formula, space group, system, functional, conduction band minimum below the vacuum level [eV], experiment
TiVO4, P-421m, "(100) surface, 9.1 Å film", r²SCAN, 5.53, -
gallium arsenide(110) surface, -, film thickness 16.3 Å, optB88-vdW, 4.46, "electron affinity = 4.07 eV (single crystal, (110) face, photoelectric threshold minus gap)"
trigonal AgCuCl₂(11-20) surface, P3m1, film thickness 7.9 Å, HSE06, 3.70, -
trigonal ZrSSe, P-3m1, "2D sheet, 2-layer stack", revPBE, 5.67, -
orthorhombic GeSi₃O₈(100) surface, Cmmm, film thickness 9.1 Å, r²SCAN, 4.61, -
Sn₂SSe, -, 2D sheet, rSCAN, 3.19, -
monoclinic HfSSe, P2₁/m, "2D sheet, 1-layer", LDA, 5.37, -
Mo₃Te₄Se₂, -, 2D sheet, WC, 3.74, -
monoclinic Ga₃AlAs₄(010) surface, Cm, film thickness 6.1 Å, PBE, 4.75, -
aluminum nitride(10-10) surface, -, film thickness 5.4 Å, HSE06@PBE, 2.82, "AlN (wurtzite, P63mc): electron affinity = 1.9 eV (298 K)"
orthorhombic strontium stannate(001) surface, Pnma, film thickness 8.7 Å, PBE, 4.64, -
orthorhombic CdAs(010) surface, Pbca, film thickness 7.8 Å, HSE06@PBE, 3.67, -